Computed values

ThFe5P3 (Pnma) was studied in r2SCAN, where its magnetization M equals 1.33 Bohr magnetons per atom.

LaSc2Ga6 (#191) was studied in r2SCAN, where its heat of formation equals -0.61 eV per atom.

Within r²SCAN+rVV10, C8H8CuN2O6 (P21/c) is found to have an a-axis hole mass mh,a of 25 mₑ.

Within r2SCAN, Sc2Hf3TiN6 (#12) is found to have an absorption cross section per particle volume (C_abs/V) for a small sphere immersed in water, 400 to 700 nm of 49 μm²/μm³ and an absorption cross section per particle volume (C_abs/V) for a small sphere immersed in water, 700 to 1350 nm of 2.8 μm²/μm³.

Within r2SCAN, SrPtZnGa2 (#119) is found to have a closest Pt–Ga contact distance of 2.54 Å, a closest Zn–Ga contact distance of 2.54 Å and a closest Sr–Ga contact distance of 3.36 Å.

Within r2SCAN, La2CoPdC (#123) is found to have a B0 of 93 GPa.

Within r2SCAN, CaMgAl (#74) is found to have a mean atoms-in-molecules (AIM) basin volume for Ca of 16.3 Å^3, a mean atoms-in-molecules (AIM) basin volume for Mg of 12.9 Å^3 and a mean atoms-in-molecules (AIM) basin volume for Al of 43.7 Å^3.

Within r²SCAN+rVV10, CsBeSbTe3 (P21/m) is found to have a closest Be–Te contact distance of 2.46 Å, a closest Sb–Te contact distance of 2.88 Å and a closest Cs–Te contact distance of 3.81 Å.

Within r2SCAN, Nb4AuC2O (P-6m2) is found to have an unscreened Drude ħω_p of 4.46 eV, a lowest principal unscreened plasma frequency of 2.76 eV, a lowest volume plasmon energy Ep of 17.05 eV, a −ε′/ε″ (633 nm) of 0.25, a solar absorptance at zero transmittance of 40 % and a luminous transmittance of a 10 nm thick film of 25 %.

KMnP (#129) was studied in r²SCAN+rVV10, where its mean atoms-in-molecules (AIM) basin volume for K equals 21.7 Å^3, its mean atoms-in-molecules (AIM) basin volume for Mn equals 13.5 Å^3 and its mean atoms-in-molecules (AIM) basin volume for P equals 31.7 Å^3.

Within r²SCAN+U, Na2CoU2(C2O4)6·4H2O (P-1) is found to have an average net Bader charge per Na atom of 0.91 e, an average net Bader charge per Co atom of 1.49 e, an average net Bader charge per U atom of 2.81 e, an average net Bader charge per H atom of 0.64 e, an average net Bader charge per C atom of 1.76 e and an average net Bader charge per O atom of -1.25 e.

La3SbSe6 (#36) was studied in r²SCAN+rVV10, where its heat of formation equals -1.78 eV per atom.

Nb2Ir9Cu (P4/mmm) was studied in r2SCAN, where its g(EF) equals 0.72 per eV per atom.

Within r2SCAN, TaMo3Ga2C2 (#156) is found to have a reflectance at a wavelength of 450 nm of 48 %, a reflectance at a wavelength of 550 nm of 44 %, a reflectance at a wavelength of 633 nm of 54 % and a reflectance at a wavelength of 650 nm of 55 %.

BiSc4Te3 (#65) was studied in r²SCAN+rVV10, where its ρλ along the worst axis equals 15.9 ×10⁻¹⁶ Ω m².

Within HSE06, LaCrO4Cl (#12) is found to have a calculated minimum direct band gap of 3.15 eV and a calculated electronic band gap Eg with SOC included of 2.86 eV.

Within r2SCAN, Sc3CoSi3 (#12) is found to have a heat of formation of -0.84 eV per atom.

Within r2SCAN, Zr6Rh2N (#14) is found to have a number of 4d electrons per zirconium atom in filled states of 2.9, an occupied Zr 4d band center relative to the Fermi level of -2.03 eV, a number of 4d electrons per rhodium atom in filled states of 8.2, an occupied Rh 4d band center relative to the Fermi level of -3.32 eV, a number of 2p electrons per nitrogen atom in filled states of 4.1 and an occupied N 2p band center relative to the Fermi level of -4.91 eV.

Within r2SCAN, Y2PdSe (#63) is found to have a heat of formation of -1.47 eV per atom.

Rb2S3 (Cmc21) was studied in r²SCAN+rVV10 shifted to the HSE06 gap, where its calculated onset–gap separation (E_onset − E_gap) equals 0.21 eV, its absorption threshold for vertical transitions at α = 10 μm⁻¹ equals 3.55 eV, its direct absorption coefficient at 589 nm equals 0.00 per μm and its photovoltaic efficiency limit of a 0.5 μm film from direct optical transitions equals 10.1 %.

SmIr2Si2 (P4/nmm) was studied in r2SCAN, where its unscreened Drude ħω_p equals 4.18 eV, its lowest principal unscreened plasma frequency equals 2.38 eV, its lowest volume plasmon energy Ep equals 18.89 eV, its −ε′/ε″ (633 nm) equals 0.11, its solar absorptance at zero transmittance equals 45 % and its luminous transmittance of a 10 nm thick film equals 29 %.

Sr2Pd2Si (#15) was studied in r2SCAN, where its spectral width of the hyperbolic regime equals 0.01 eV and its mean imaginary dielectric constant ε₂ due to interband transitions at wavelengths of 800 to 2500 nm equals 25.

MnPt12Zn3 (P4/mmm) was studied in r2SCAN, where its magnetization M equals 0.26 Bohr magnetons per atom.

Within r2SCAN, Ag3TiF9 (#9) is found to have a Vzz(Ti) of 2.26 ×10²¹ V/m², an electric field gradient asymmetry η at the titanium nucleus of 0.25, a Ti NQCC (absolute value) of 13.5 MHz and a highest nuclear quadrupole resonance frequency of titanium of 2.87 MHz.

Ti2Co2RhIrSi2 (#115) was studied in r2SCAN, where its Vzz(Si) equals 0.22 ×10²¹ V/m² and its electric field gradient asymmetry η at the silicon nucleus equals 0.92.

Y12Si5S28 (#1) was studied in r²SCAN shifted to the HSE06 gap, where its refractive index at 589 nm at 27° to the c axis equals 2.65, its refractive index (589 nm, nearly ⊥ bc plane) equals 2.65 and its index of refraction at 589 nm along a principal axis tilted 56° from b equals 2.66.

CsRb2Tl3Cl6 (#12) was studied in r²SCAN+rVV10, where its mean atoms-in-molecules (AIM) basin volume for Cs equals 38.1 Å^3, its mean atoms-in-molecules (AIM) basin volume for Rb equals 28.6 Å^3, its mean atoms-in-molecules (AIM) basin volume for Tl equals 33.4 Å^3 and its mean atoms-in-molecules (AIM) basin volume for Cl equals 36.1 Å^3.

Within r2SCAN, MgPd2Zn5 (#55) is found to have an absorption cross section per particle volume (C_abs/V) for a small sphere immersed in water, 400 to 700 nm of 23 μm²/μm³ and an absorption cross section per particle volume (C_abs/V) for a small sphere immersed in water, 700 to 1350 nm of 1.8 μm²/μm³.

Within r2SCAN, YFe4Ge6 (#121) is found to have a Fermi-level DOS projected onto Y 4d orbitals (per eV per Y atom) of 0.041, a Fermi-level DOS projected onto Fe 3d orbitals (per eV per Fe atom) of 0.19, a Fermi-level DOS projected onto Ge 4s orbitals (per eV per Ge atom) of 0.003 and a Fermi-level DOS projected onto Ge 4p orbitals (per eV per Ge atom) of 0.027.

K4SmNp3O12 (#2) was studied in r²SCAN+U, where its number of 3p electrons per potassium atom in filled states equals 6.0, its occupied K 3p band center relative to the valence band maximum equals -12.82 eV, its number of 5d electrons per samarium atom in filled states equals 1.2, its occupied Sm 5d band center relative to the valence band maximum equals -3.57 eV, its number of 6d electrons per neptunium atom in filled states equals 1.6 and its occupied Np 6d band center relative to the valence band maximum equals -3.85 eV.

sodium alanate (#88) was studied in GW (G0W0@r²SCAN), where its calculated energy band gap equals 7.49 eV.

Within r2SCAN, Y5MgAl3 (P63/mcm) is found to have an interband part of Im ε(ω) at a photon energy of 3 eV of 11 and an interband part of Im ε(ω) at a photon energy of 5 eV of 6.8.